Calculated properties

3C-SiC (F-43m), Mg on Si's site, net spin 2 μB at charge 0 and 1 μB at charge -1
functional: DD-r2SCAN
remark: the carrier changes its orbital on the way; from an extrapolated curve; such barriers missed their lab check, and real ones can be far lower
classical barrier for hole capture at charge state -1 (configuration-coordinate diagram): 0.36 eV

monoclinic HfO2 (P21/c), Nb on Hf's site next to interstitial H, net spin 1 μB at charge +1 and 0 μB at charge 0, in a metastable form at charge +1
functional: DD-r2SCAN
remark: a lower electronic state was found; one vibration describes it poorly; the host also self-traps holes; such barriers missed their lab check, and real ones can be far lower
classical barrier for hole capture at charge state 0 (configuration-coordinate diagram): 0.48 eV
Marcus activation energy for hole capture by the defect in charge state 0: 0.14 eV

wurtzite AlN, V_N-Hf_Al, net spin 2 μB at charge 0 and 1 μB at charge -1
functional: HISS
remark: from an extrapolated curve; such barriers missed their lab check, and real ones can be far lower
classical electron-capture energy barrier from the crossing of the configuration-coordinate curves, initial charge 0: 0.38 eV

hexagonal GaN, Mg_Ga-Li_Ga, net spin 1 μB at charge -2 and 0 μB at charge -3
functional: DD-r2SCAN
remark: the pair isn't bound at some charges; from an extrapolated curve; such barriers missed their lab check, and real ones can be far lower
classical barrier for hole capture at charge state -3 (configuration-coordinate diagram): 1.23 eV